Simulation summary

According to HSE06, Bi_P in zinc-blende BP (F-43m, #216) has a shortest Bi–B separation, defect charge 0 of 2.18 Å and an off-center displacement of Bi (charge state 0) of 0.02 Å.